First-principles data

[HSE06] O vacancy with added 2 F near the interface of orthorhombic Hf0.5Zr0.5O2(100) on amorphous SiO2, in o-Hf0.5Zr0.5O2, 0.7 Å away from interface 1 (remark: one site in one model; not checked against measurements): binding energy (positive if bound) relative to 2 separate atoms of interstitial F 3.5 Å into the orthorhombic Hf0.5Zr0.5O2 (Fermi level at the VBM of orthorhombic Hf0.5Zr0.5O2) = -4.29 eV, binding energy (positive if bound) relative to 2 separate atoms of interstitial F 3.5 Å into the orthorhombic Hf0.5Zr0.5O2 (Fermi level at mid-gap of orthorhombic Hf0.5Zr0.5O2) = 3.09 eV, binding energy (positive if bound) relative to 2 separate atoms of interstitial F 3.5 Å into the orthorhombic Hf0.5Zr0.5O2 (Fermi level at the CBM of orthorhombic Hf0.5Zr0.5O2) = 1.27 eV